First-principles data

A lithium dopant on a zinc site next to a silicon dopant on a gallium site in indium gallium zinc oxide (space group P2/m, no. 10) (Ga and Zn ordered in rows, charge +1, spin 1/2, about C1 symmetry) was studied in DD-PBE0 on HSE06 geometries, where its total spin population on the Ga atoms equals -0.01 electrons, its total spin population on the In atoms equals 0.00 electrons, its total spin population on the Li atoms equals -0.01 electrons, its total spin population on the O atoms equals 1.02 electrons, its total spin population on the Si atoms equals 0.00 electrons and its total spin population on the Zn atoms equals 0.00 electrons.
The reaction AsH3(g) → AsH2* + H* (dissociative adsorption) at the two atoms of one dimer (bare Si and bare Si) on clean Si(001)-(2×1) with one As atom in the nearest equivalent top-layer site not bonded to the reaction site (2.36 nm² cell) was studied in RPBE//r2SCAN+rVV10 (remark: r2SCAN+rVV10 missed its lab check on barriers; a lower path may exist), where its transition-state energy relative to the separated reactants equals 0.13 eV and its reverse activation barrier E$_a$(rev) equals 2.07 eV.
an isolated W adatom on W(211) was studied in transition-state theory on RPBE with PBEsol's prefactor (remark: the same calculation in r2SCAN+rVV10 missed its lab check on barriers), where its hopping rate per path in the second easiest direction at 25 °C equals 9.5e-37 s⁻¹, its hopping rate per path in the second easiest direction at 100 °C equals 4.9e-27 s⁻¹, its hopping rate per path in the second easiest direction at 250 °C equals 5.8e-16 s⁻¹ and its hopping rate per path in the second easiest direction at 400 °C equals 8.1e-10 s⁻¹.
The reaction O-H* + HfI4 → O-HfI3* + HI (first ligand exchange) on hydroxylated (0001) surface of α-Al$_2$O$_3$ with a bridging OH density of 15.3 nm⁻² (1.37 nm² cell) was studied in r2SCAN+rVV10 (remark: a more strongly bound state lies off this path), where its ZPE contribution to the surface reaction barrier E$_a$, referenced to the adsorbed reactant equals -0.21 eV and its zero-point energy correction to the adsorption energy before reaction equals 0.00 eV.
Within ωB97M-V/SMD//B3LYP-D4 with no outer waters, aqueous [Cu(C2H5O7P2)(OH)(H2O)2]²⁻ (square pyramidal, doublet, ligand bound by 2 phosphoryl O, protonated at alcohol O and phosphoryl O; ligand, in any protonation state: 1-hydroxyethane-1,1-diphosphonate) is found to have a lowest Wiberg bond order from Cu to the ligand's phosphoryl O of 0.19, a highest Wiberg bond order from Cu to the ligand's phosphoryl O of 0.21, a Wiberg index for the copper–hydroxide bond of 0.32, a lowest Cu–OH2 Wiberg bond index of 0.06 and a largest Cu–O(water) Wiberg bond index of 0.14.
the reaction Hhfac* → hfac* + H* on Rh(211) (Hhfac: hexafluoroacetylacetone (enol), hfac: hexafluoroacetylacetonate) was studied in r2SCAN+rVV10//rev-vdW-DF2 (remark: not checked against measurements; the slab's lower magnetic state isn't used), where its energy change of the surface reaction, each species adsorbed on its own equals -0.26 eV.
the gas-phase reaction [BeMe2]2 → 2 BeMe2 was studied in a collision-limit estimate on CCSD(T)//PBE0-D3(BJ) (remark: not checked against measurements), where its log10 of the upper-bound first-order rate constant (s⁻¹) in the high-pressure limit at 200 °C equals 10.1, its log10 of the upper-bound first-order rate constant (s⁻¹) in the high-pressure limit at 300 °C equals 11.4 and its log10 of the upper-bound first-order rate constant (s⁻¹) in the high-pressure limit at 400 °C equals 12.3.
Within binary-encounter-Bethe (BEB) theory on Hartree-Fock orbitals with an ωB97M-V threshold, gaseous TaCl3(NMe2) (name: trichloro(dimethylamido)tantalum) (remark: not checked against measurements; Hartree-Fock's electronic state may differ from DFT's) is found to have a σ$_{ion}$ (total, electron impact, 50 eV) of 19.3 Å², a σ$_{ion}$ (total, electron impact, 70 eV) of 20.5 Å², a σ$_{ion}$ (total, electron impact, 100 eV) of 19.9 Å², a σ$_{ion}$ (total, electron impact, 200 eV) of 15.7 Å², a σ$_{ion}$ (total, electron impact, 500 eV) of 9.17 Å² and a σ$_{ion}$ (total, electron impact, 1000 eV) of 5.54 Å².
the aqueous reaction HCl + Ti(NH2)3(NHTi(NH2)3) → TiCl(NH2)3 + Ti(NH2)4 (undissociated molecules at 1 mol/L in pure water, no explicit solvent) was studied in ωB97M-V/C-PCM//B3LYP-D4 (remark: checked against only a few measurements), where its free energy of reaction ΔG$_r$ (T = 25 °C) equals -93.9 kJ mol⁻¹.
Within B2GP-PLYP-D3(BJ)//ωB97X-D3(BJ), the gas-phase dissociative ionization e⁻ + Cu(acac)(SMe2) → Cu(SMe2)⁺ + acac + 2 e⁻ (acac: acetylacetonato) (remark: not checked against measurements) is found to have a thermochemical threshold at 0 K of 9.97 eV.
An In atom (bonded to 6 O at 2.13 to 2.27 Å) in amorphous In-Ga-Zn-O (In:Ga:Zn = 2:2:1) (defect-free, quenched sample 7) was studied in r²SCAN (remark: such values missed their lab check, which had only other elements; a learned potential made the glass), where its ¹¹⁵In quadrupolar coupling constant C_Q equals 166 MHz and its EFG asymmetry parameter η equals 0.60.
gaseous Mo(NtBu) (name: (tert-butylimido)molybdenum) was studied in ωB97M-V//ωB97X-D3(BJ) (remark: a ground state's spin is unsure), where its E$_{elec}$(S = 2) − E$_{elec}$(S = 1) equals 0.19 eV.
Within r2SCAN+rVV10//rev-vdW-DF2, the elementary step Si$_3$H$_8$* → SiH$_3$SiHSiH$_3$* + H* over the silicon-terminated (021) facet of C49-phase TiSi$_2$ (axis convention a < c < b) (remark: the same calculation in rev-vdW-DF2 missed its lab check; an adsorbate has partly split; further bonds break past the saddle; the top lies below the separated reactants or products) is found to have an activation energy (E$_a$) relative to the adsorbed reactant state of -0.01 eV.
A free-standing 2.31 nm thick (100) film of Ir (space group Fm-3m) (12 atomic layers, 300 K, current along [011]) was studied in RPBE on rescaled r2SCAN geometries (remark: not checked against measurements), where its ballistic conductance per unit width G/W equals 48.6 G₀/nm, its G$_{ballistic}$/A equals 1.62 ×10¹⁵ S/m², its ballistic conductance per unit area relative to bulk equals 0.810 and its σ/σ$_{bulk}$ in the constant relaxation time approximation with τ = τ$_{bulk}$ equals 0.664.
Within rev-vdW-DF2, the reaction CH3NC(CH3)NCH* → CH3NC(CH3)NC* + H* on Cu(111) (remark: this method missed its lab check) is found to have an activation energy (E$_a$) relative to the adsorbed reactant state of 0.95 eV.
CNH* ⟶ CN* + H* at the Ni-terminated (100) facet of δ-phase Ni$_2$Si (lattice constants b < a < c) was studied in RPBE//rev-vdW-DF2 (remark: not checked against measurements), where its energy change of the surface reaction, each species adsorbed on its own equals -0.15 eV.
The reaction Pd(CO)* + 2 Cl* → Pd vacancy + PdCl2(CO)(g) at a top Pd atom (originally bonded to 4 Cl) on α-PdCl$_2$ (110) surface (1.55 nm² cell) was studied in HSE06-D3(BJ)//r2SCAN+rVV10 (remark: not checked against measurements), where its etch product desorption energy equals 3.91 eV.
Within transition-state theory on HSE06-D3(BJ)//r2SCAN+rVV10, the etch step (*NH)(*O)2SiF + CH3F(g) → (*NH)(*O)SiF2 + *OCH3 (CH3F breaking the Si-O back bond; NH in place of one of the site's O neighbours) on OH-terminated SiO$_2$(101) (α-cristobalite, single silanols, 4.9 OH nm⁻²) (1.63 nm² cell) (remark: r2SCAN+rVV10 missed its lab check on barriers) is found to have a log10 of the elementary-step rate per free surface site in s⁻¹ from the gas at p = 1 Torr and T = 25 °C of -52.1, a log10 of the elementary-step rate per free surface site in s⁻¹ from the gas at p = 1 Torr and T = 250 °C of -29.2, a log10 of the elementary-step rate per free surface site in s⁻¹ from the gas at p = 1 Torr and T = 600 °C of -16.8, a log10 of the rate constant in s⁻¹ for reaction from the adsorbed state at 25 °C of -48.2, a log10 of the rate constant in s⁻¹ for reaction from the adsorbed state at 250 °C of -22.8 and a log10 of the rate constant in s⁻¹ for reaction from the adsorbed state at 600 °C of -9.3.
a single Ru adatom on Co(0001) with Ru in a quarter of its top layer was studied in RPBE (remark: the added element's arrangement is assumed), where its nearest-neighbour distance to Co at the saddle point for the most facile hop equals 2.28 Å, its z$_{TS}$ − z$_{top}$(clean) for the lowest-barrier hop equals 1.80 Å, its atoms-in-molecules (AIM) charge at the saddle point of the minimum-barrier hop equals -0.04 e and its absolute value of the Hirshfeld-projected spin moment on the adatom, easiest-hop TS equals 1.73 Bohr magnetons.
gaseous MoF5(OH) (name: pentafluoro(hydroxo)molybdenum) was studied in ωB97M-V//ωB97X-D3(BJ), where its positive-ion energy change on relaxing from the neutral's geometry equals -1.96 eV and its energy change of the anion on relaxation from the neutral geometry equals -0.68 eV.
Within PBE0-D3(BJ)//ωB97X-D3(BJ), the gas-phase ion-pair formation e⁻ + Hf(NMe2)(OH)2 → Hf(NMe2)(OH)⁺ + OH⁻ + e⁻ (remark: not checked against measurements) is found to have a thermochemical threshold at 0 K of 9.81 eV.
Within HSE, a cadmium dopant on a hafnium site in m-hafnium dioxide (in its lowest form at each charge) (remark: not checked against measurements) is found to have an E(0/-2) - E$_{VBM}$ of 1.30 eV, a pressure dependence of the (0/-2) level above E$_V$, d(E$_T$ − E$_V$)/dP of 3 meV/GPa and a ∂(E$_{CBM}$ − ε(0/-2))/∂P of -3 meV/GPa.
an O vacancy with added NH near the interface of amorphous HfO2 on amorphous In3GaZn2O8 (0.5 Å into the amorphous In3GaZn2O8 from interface 1) was studied in HSE (remark: one site in one model; the passivant doesn't stay bonded at the defect), where its net magnetic moment (spin only) in charge state +2 equals 0.00 Bohr magnetons.
Within PW6B95-D3(BJ)//ωB97X-D3(BJ), the reactant complex of the gas-phase ligand exchange Ru(CH3)Cp(CO)2 + AlH3 → RuH(CH3)(CO)2 + AlH2Cp (singlet) (remark: not checked against measurements) is found to have an enthalpy relative to the separated reactants at 298 K of -50.9 kJ mol⁻¹.
the gas-phase dissociative ionization e⁻ + SnMe2I → SnMeI + CH3⁺ + 2 e⁻ was studied in B2GP-PLYP-D3(BJ)//ωB97X-D3(BJ) (remark: not checked against measurements), where its thermochemical threshold at 0 K equals 11.08 eV.
A vacancy of Ge next to interstitial H in rutile GeO2 (space group P42/mnm) (charge -2, spin 1/2, about Cs symmetry, nucleus: O with 3 Ge at 1.87 to 1.91 Å, 2.66 Å from the atom with the most spin, mean of 2 alike) was studied in r2SCAN on HSE06 geometries (remark: in a test radical the isotropic part was over 25% off the all-electron value), where its Fermi contact hyperfine coupling a$_{iso}$ of ¹⁷O equals -3.88 MHz and its ¹⁷O dipolar hyperfine coupling T (A∥ = a$_{iso}$ + 2T) equals -4.72 MHz.
the manganese–platinum neutral-atom pair in isolation (lowest electronic state found, spin-unrestricted) was studied in scalar-relativistic PBE0 (remark: unlike r2SCAN's), where its number of excess majority-spin electrons at a distance of 1.4 Å equals 3.
Within PBEsol + transition-state theory with r2SCAN vibrations, pentatungsten trisilicide (space group I4/mcm, no. 140) (stoichiometric crystal) (remark: the same calculation in r2SCAN missed its lab check on diffusion in compounds; leaves out a mechanism that could be faster; a lower path may exist) is found to have an E$_a$ of the formula-unit net-transport diffusivity (not tracer) at 300 °C, ⊥ c of 6.41 eV, a lg(D$_{⊥c}$/(cm²/s)) for net, non-tracer transport of complete formula units, T = 100 °C of -83.1, a lg(D$_{⊥c}$/(cm²/s)) for net, non-tracer transport of complete formula units, T = 300 °C of -52.9 and a lg(D$_{⊥c}$/(cm²/s)) for net, non-tracer transport of complete formula units, T = 400 °C of -44.5.
the gas-phase dissociative electron attachment e⁻ + In(MeCp)Me2 → In(MeCp)Me + CH3⁻ was studied in B2GP-PLYP-D3(BJ)//ωB97X-D3(BJ) (remark: not checked against measurements), where its thermochemical threshold at 0 K equals 2.48 eV.
Within harmonic transition-state theory on rev-vdW-DF2, CH$_2$(ads) → CH(ads) + H(ads) on the Ni(111) surface (remark: this method missed its lab check on barriers) is found to have a log10 of the forward rate constant in s⁻¹ at 200 °C of 10.8, a log10 of the forward rate constant in s⁻¹ at 300 °C of 11.2, a log10 of the forward rate constant in s⁻¹ at 400 °C of 11.5 and a lg(k$_{rev}$/s⁻¹) at 300 °C, site-normalised, unit coverages of 7.7.
A cobalt dopant on a silicon site in sinoite (disilicon dinitride oxide) (in its lowest form at each charge) was studied in DD-r2SCAN (remark: the supercell may bias an open shell's anisotropy; not checked against measurements), where its slope of defect formation energy vs. (001) biaxial tensile strain, charge state -2, Fermi level at VBM equals -254 meV/% and its first derivative of the defect formation energy with respect to tensile strain, [100] uniaxial stress, q = -2, Fermi level pinned at the top of the valence band equals -142 meV/%.
Within r2SCAN + T-matrix and Boltzmann transport, interstitial iron in 4H-carborundum (4H polytype, neutral, 2 unpaired electrons, 1e20 defects/cm³) (remark: this method missed its lab check; leaves out scattering by the defect's spin or reorientation; rough, as an atom is too loosely held to be harmonic) is found to have a mean phonon scattering rate at 2 THz due solely to defect-induced IFC changes of 1.7 ns⁻¹, a mean phonon scattering rate at 3 THz due solely to defect-induced IFC changes of 4.2 ns⁻¹, a mean phonon scattering rate at 4 THz due solely to defect-induced IFC changes of 15 ns⁻¹, a mean phonon scattering rate at 6 THz due solely to defect-induced IFC changes of 120 ns⁻¹, a mean phonon scattering rate at 8 THz due solely to defect-induced IFC changes of 140 ns⁻¹ and a mean phonon scattering rate at 12 THz due solely to defect-induced IFC changes of 140 ns⁻¹.